YMnO₂(BO₃) (C2/m, No. 12) / r2SCAN+U / magnetization M 0.00 μ_B/atom
SrLuCuTe₃ (Cmcm, No. 63) / r2SCAN+rVV10 / D_calc 6.87 g cm⁻³ / ΔE vs. competing phases -11 meV atom⁻¹ / cohesive energy 4.39 eV atom⁻¹
HfRe6Tc6MnB6 (P3m1) / a learned potential, on a structure that the potential relaxed and DFT didn't / MLIP-relaxed volume (no DFT relaxation) 11.87 A^3/atom / MLFF formation energy E_form of the MLFF-optimised structure without DFT re-optimisation -0.268 eV atom⁻¹ / MLIP energy above competing phases (MLIP-relaxed structure, no DFT relaxation) 93 meV atom⁻¹
Fr3ScF6 (Fm-3m), (331) surface / r²SCAN / surface energy σ 0.28 J/m²
CaCu₂O₂ (I4₁/amd, No. 141) / r2SCAN+U+rVV10 / shear modulus μ 35.4 GPa / Young's modulus 94.7 GPa
AlCrGeSe5 (Pnma) / r2SCAN+rVV10 (remark: the magnetic order is undecided) / magnetization M 0.38 μ_B/atom
GdCuO₂ (R3̄m, No. 166) / r²SCAN / magnetization M 0.00 μ_B/atom
RePdP₂ (C2/m, No. 12) / r2SCAN+rVV10 / magnetization M 0.00 μ_B/atom
ScCo2H (C2/m) / r²SCAN / D_calc 6.18 g cm⁻³ / ΔE vs. competing phases 169 meV atom⁻¹ / cohesive energy 4.17 eV atom⁻¹ / N(E_F) 0.42 per eV per atom
Ge₂TeS₆ (Cc, No. 9) / r2SCAN+rVV10 / average volume per atom 25.4 A^3/atom
LiFeRh₄Al₆ (P3̄m1, No. 164), double counting: fixed, bands: pbesol, kelvin: 600 / PBEsol+DMFT at 600 K with a fixed double counting, paramagnetic / gap in the paramagnetic DMFT spectral function 0.0 eV / effective mass enhancement from dynamical mean-field theory 1.42 / Sommerfeld parameter γ per f.u. in dynamical mean-field theory (DMFT) 17.8 mJ/(mol K²) / largest long-lived local moment along one axis in paramagnetic DMFT 0.58 μ_B / largest equal-time local moment ⟨m_z²⟩^(1/2) from dynamical mean-field theory (DMFT) 1.74 μ_B
Li2Fe2Ru2O9 (P-3c1), (10-10) surface / r²SCAN / E_vac − E_VBM 5.51 eV